First-principles data

According to r²SCAN + SOC + Boltzmann transport with a constant mean free path, tetragonal Ta2Se (No. 129) (r2SCAN-relaxed structure) (remark: the same calculation in r2SCAN missed its lab check; without dispersion, so weakly bound layers or chains may lie too far apart; the mean Hall coefficient's sign depends on the scattering that is assumed; so anisotropic that a polycrystal's value can lie far from the mean) has an ordinary weak-field Hall coefficient at 295 K (negative if electron-like) (field along a) of -17.1 ×10⁻¹⁰ m³/C, an ordinary weak-field Hall coefficient at 295 K (negative if electron-like) (field along c) of 6.95 ×10⁻¹⁰ m³/C and an ordinary weak-field Hall coefficient at 295 K (negative if electron-like) (averaged over directions) of -9.06 ×10⁻¹⁰ m³/C.
According to LAK + Boltzmann transport with a constant relaxation time, C15 HfW2 (No. 227) (r2SCAN-relaxed structure) (remark: the same calculation in r2SCAN missed its lab check on Hall coefficients for a constant mean free path; the mean Hall coefficient's sign depends on the scattering that is assumed) has an ordinary weak-field Hall coefficient at 295 K (negative if electron-like) of 0.690 ×10⁻¹⁰ m³/C.